When Ac2ZnSn (space group Fm-3m) is calculated with MACE-MPA-0 (machine-learned potential), the softest optical mode frequency at q = 0 (negative if unstable) is 71.65 cm⁻¹.
When Mg2Zn2S3Se (space group P3m1) (+0.8% biaxial strain in the (10-10) plane) is calculated with MACE-MPA-0 (machine-learned potential), the ΔE vs. the undeformed cell is 0.884 meV per atom and the avg. in-plane stress (+ = tension) is 0.772 GPa.
When Mg3Eu4Ga2Sn3 (space group P63/mmc) is calculated with PBE+U, the lattice constant a is 6.272 Å and the c-axis length is 19.74 Å.
We ran PET-MAD-S 1.6 (machine-learned potential) on Cd3Zn3S4Se2 (space group P3m1) (-1% biaxial strain in the (0001) plane) and found that its V/N is 23 Å³ per atom.